r²SCAN predicts that WO3 (Cc) has an electron hopping barrier of 0.14 eV.